First-principles data

1. NaPS2 (R3m): PET-OMAD-S (machine-learned potential) (remark: without LO-TO splitting) highest-frequency Γ mode without LO–TO splitting 385 cm-1
2. hexagonal CaAlAsO (P6₃mc): PET-MAD-S 1.6+D3(BJ) (machine-learned potential) V/N 18.2 Å³ per atom
3. bcc vanadium: PBEsol ρ(300 K) 24.2 uOhm cm; vs measured: resistivity 20 μΩ cm (293 K)
4. tetragonal VPd (P4/mmm): vdW-DF3-opt1 electronic density of states near the Fermi level (within about 0.2 eV) 0.945 states/eV per atom, average electron speed at the Fermi level 3.903 10⁵ m/s, unscreened plasma energy averaged over polarisation directions 5.633 eV, ħω_p,ab 5.634 eV, c-axis Drude plasma frequency 5.629 eV, direction-averaged ρλ 7.045 10⁻¹⁶ Ω m²
5. triclinic BeAlGaTe₃Se (P1): B3LYP+SOC modulus of rigidity (Hill average) 24.91 GPa, Young's modulus E in the Hill approximation 60.66 GPa, maximum zone-centre phonon frequency ω_max of the modelled cell 431.6 cm-1, ΔE_mix vs. P1 BeAl₂Te₃Se and P1 BeGa₂Te₃Se 1.040 meV per atom, Poisson's ratio (Voigt–Reuss–Hill average) 0.218, aggregate compressional wave velocity VP 3.843 km s⁻¹
6. chalcostibite copper antimony disulfide, +3.6% uniaxial strain along [100]: PBEsol lowest zone-center optical phonon frequency (negative if imaginary) 33.58 cm-1
7. rhombohedral B₇P₂As₃Sb₂ (R3m): HSEsol calculated direct gap Eg,dir 2.064 eV
8. α-mercuric sulfide: PBEsol crystallographic density Dx 8.299 g/cc, average nearest-neighbor distance 2.385 Å, lattice parameter a 4.140 Å, unit cell dimension c 9.411 Å, ⟨dNN⟩ (S site, 2-fold coordination) 2.385 Å; vs measured: density 8.05 g/cm³ (cinnabar, single crystal), a = 4.149, c = 9.495 Å (cinnabar, 298 K, X-ray diffraction)
9. tetragonal Zr₃Pd₄As₄ (I-42m): PBEsol V/N 19.8 Å³ per atom
10. YAl3C3 (P63/mmc), on the lattice of ScAl3C3: PBEsol calculated bandgap energy 0.00 eV
11. monoclinic BiAsTe₃ (Cm): r2SCAN+rVV10 hole eff. mass (directional harmonic avg.) 0.284 m_0
12. rhombohedral KAg₂BiCl₆ (R-3): r2SCAN (remark: without LO-TO splitting) highest-frequency Γ mode without LO–TO splitting 246 cm-1